Simulation summary

Calculations on the Al_B-V_N complex in hexagonal BN (at the measured lattice, charge 0, spin 1/2, about C2 symmetry, nucleus: B with 3 N at 1.44 Å, 2.47 Å from the atom with the most spin, mean of 2 alike) with r2SCAN on HSE06 geometries yield a boron-11 quadrupole coupling constant (QCC) of 3.75 MHz and a N↑ − N↓ in the atom's Voronoi cell of 0.013 electrons.